Simulation summary

Task: estimate the DFT-r2SCAN result for the (101) surface plane of monoclinic K<sub>3</sub>NaCr<sub>2</sub>O<sub>8</sub> (treated as non-magnetic).
Answer: surface energy 0.37 J m-2

Q: What does DFT-r2SCAN give for the (130) surface of Mn5Fe in Cmmm?
A: The surface energy is 2.08 J m-2.